First-principles data

Within vdW-DF-C09, Tl2MgCl4 (001) (space group No. 12) (15.1 Å slab) is found to have an electron affinity of 2.59 eV.
Al3In2Sb5 (100) (space group No. 119) (8.9 Å slab) was studied in MGGAC, where its electron affinity equals 4.08 eV.
Within HSE06+D3, an atomically thin sheet of Pt2ZrSe5Te (space group No. 8) (1 monolayer) (remark: doubtful) is found to have an electron affinity of 4.26 eV.
HfGeO4 (100) (space group No. 125) (10.2 Å slab) was studied in PBEsol, where its electron affinity equals 4.01 eV.
Within r2SCAN+rVV10, PbRa2TeO6 (110) (space group No. 225) (12.3 Å slab) is found to have an electron affinity of 3.00 eV.
Within HSE06, Al4InPSb4 (100) (space group No. 82) (9.6 Å slab) is found to have an electron affinity of 4.31 eV.
Within HSE06, YLaAsSb (11-20) (space group No. 160) (6.5 Å slab) is found to have an electron affinity of 3.54 eV.
Within HSEsol, an atomically thin sheet of PtSnHfSe6 (space group No. 8) (2-layer-thick film) (remark: doubtful) is found to have an electron affinity of 4.67 eV.
Within optB86b-vdW, CdBeO2 (110) (space group No. 122) (9.8 Å slab) is found to have an electron affinity of 4.33 eV.
Y2MgGeO6 (11-20) (space group No. 148) (10.8 Å slab) was studied in HISS, where its electron affinity equals 2.02 eV.
PbTe (11-20) (space group No. 194) (13.5 Å slab) was studied in optB88-vdW, where its electron affinity equals 4.12 eV. Experiment gives PbTe (Fm-3m) an electron affinity of 4.7 eV.
Within LDA, a sheet of MoSSe (space group Pmmn) (1 layer) is found to have an electron affinity of 4.33 eV.
The (010) surface of Rb2P2MnS6 (space group P21/c) (18.3 Å film) was studied in GAM, where its electron affinity equals 2.52 eV.
NiRbBr3 (11-20) (space group No. 194) (7.2 Å slab) was studied in r2SCAN (remark: not the ground state), where its electron affinity equals 4.12 eV.
Cd3LiCsO4 (010) (space group No. 8) (5.6 Å slab) was studied in TM, where its electron affinity equals 3.47 eV.
Within HSE06, Cu2LiKCl4 (010) (space group No. 23) (11.0 Å slab) is found to have an electron affinity of 2.62 eV.
Within LDA, a (100) film of CaBi2F8 (about 8 Å thick (on the ordered crystal's own axes), with Cl for the outermost F) is found to have an electron affinity of 5.21 eV.
SnLiAs (10-11) (space group No. 166) (10.8 Å slab) was studied in LDA, where its electron affinity equals 3.35 eV.
The (001) surface of InAlSe2 (space group C2/c) (7.4 Å film) was studied in PBEsol, where its electron affinity equals 3.78 eV.
The (001) surface of Cu4ZrS4 (space group I-42m) (21.4 Å film) was studied in HSE06, where its electron affinity equals 4.26 eV.
Cd3MgSTe3 (11-20) (space group No. 156) (8.9 Å slab) was studied in HSE06, where its electron affinity equals 3.40 eV.
A sheet of Ti2Mo3S10 (space group Cm) (1 layer) was studied in HSE06+D3(BJ), where its electron affinity equals 6.24 eV.
BiAuAs (001) (space group No. 198) (6.6 Å slab) was studied in BEEF-vdW, where its electron affinity equals 4.57 eV.
Within r2SCAN+rVV10, perovskite PbCaO3 (001) (11.3 Å slab) is found to have an electron affinity of 5.23 eV.